Computed values

initially bare cubic TaN(100), then modified (N replaced by 3 Cl: 2.6 per nm²), recoil ejection of Cl from the surface, outward normal impulse on an outermost chlorine atom bound to 1 surface tantalum atom, 0.77 nm² simulation cell at 0 K / r²SCAN molecular dynamics (remark: not checked against measurements; r2SCAN probably overstates the slab's magnetism) / estimated final outward KE of ejected Cl following a recoil of 4.493 eV 0.16 eV / estimated final outward KE of ejected Cl following a recoil of 6.445 eV 2.06 eV